Simulation summary

Calculations on trigonal Mn$_5$Pd (P$\bar{3}$m1) with DFT (PBE) (remark: doubtful: it includes the strain energy of another functional's geometry) yield a ΔH$_f$ of 0.12 eV/atom.

With DFT (PBEsol), we obtain for tetragonal HfO$_5$W (I4mm) (remark: doubtful: it includes the strain energy of another functional's geometry) a ΔH$_f$ of -2.56 eV/atom.